DFT results

When tetragonal MnV3P2 (I4mm) is calculated with PBEsol, the DOS within ~0.2 eV of EF is 0.814 states/eV per atom, the DOS spin polarization near EF is -11.44 %, the elastic stiffness constant C11 is 210.1 GPa, the elastic stiffness constant C12 is 209.8 GPa, the elastic stiffness constant C13 is 122.4 GPa and the elastic stiffness constant C33 is 407.1 GPa.
We ran HSE06 on orthorhombic TaW3Mo4 (Pmmm) ((100)-plane biaxial strain: -1.5%) and found that its DOS within ~0.2 eV of EF is 0.407 states/eV per atom and its average in-plane stress (tensile positive) is -9.315 GPa.
We ran OFR2 on Pt2B (P63/mmc) (+0.75% biaxial strain in the (0001) plane) and found that its DOS within ~0.2 eV of EF is 0.562 states/eV per atom, its strain energy per atom is 1.348 meV per atom and its average in-plane stress (tensile positive) is 2.349 GPa.
We ran WC on tetragonal BaMoN2 (P4/nmm) and found that its DOS within ~0.2 eV of EF is 0.931 states/eV per atom.
When hexagonal W6GeSi2 (P-62m) is calculated with HSE06, the DOS within ~0.2 eV of EF is 0.358 states/eV per atom.
We ran revTPSS on tetragonal Lu2ZrIn (P4/mmm) and found that its DOS within ~0.2 eV of EF is 0.919 states/eV per atom and its avg. Fermi velocity vF is 3.413 10⁵ m/s.
We ran LDA on tetragonal Ta2CrIr (P4/mmm) and found that its DOS within ~0.2 eV of EF is 0.648 states/eV per atom and its avg. Fermi velocity vF is 3.980 10⁵ m/s.
We ran r2SCAN on tetragonal Ti3Cu (I4/mmm) and found that its DOS within ~0.2 eV of EF is 1.384 states/eV per atom, its avg. Fermi velocity vF is 1.909 10⁵ m/s, its ħω_p (directional average) is 3.770 eV, its ab-plane unscreened plasma frequency is 4.080 eV, its Drude ħω_p (c-axis component) is 3.058 eV and its product of resistivity and electron mean free path, averaged over directions is 9.130 10⁻¹⁶ Ω m².
When trigonal Mo2Ru3Ni (P3m1) (shear strain of +1.5% between the [11-20] and [1-100] directions) is calculated with r2SCAN, the DOS within ~0.2 eV of EF is 1.015 states/eV per atom, the strain energy per atom is 0.795 meV per atom and the shear stress σs is 1.279 GPa.
When orthorhombic Ta5V (Cmmm) is calculated with LAK, the DOS within ~0.2 eV of EF is 1.303 states/eV per atom.
When orthorhombic Ge2SiC (Pmm2) is calculated with sX-LDA, the DOS within ~0.2 eV of EF is 0.194 states/eV per atom and the avg. Fermi velocity vF is 10.46 10⁵ m/s.
We ran r2SCAN on monoclinic SnHg4S2Te3 (Cm) and found that its DOS within ~0.2 eV of EF is 0.143 states/eV per atom.